Computed values

At the r2SCAN+rVV10 level, the reaction AsH2C(CH3)3(g) → AsHC(CH3)3* + H* (dissociative adsorption; AsHC(CH3)3 goes to the Ga atom and H to the As atom) at a threefold atom at the trench's edge and the dimer atom that it bears (bare Ga and bare As) on adsorbate-free GaAs(001)-β2(2×4) (2.55 nm² supercell) shows a d(As–Ga) at the TS (bond formed) of 2.47 angstrom, a d(H–As) at the TS (bond formed) of 1.83 angstrom, a transition-state interatomic distance of the As–H bond broken in the reaction of 1.81 angstrom and a minimum possible magnitude of the imaginary frequency at the saddle point of 702 cm^-1.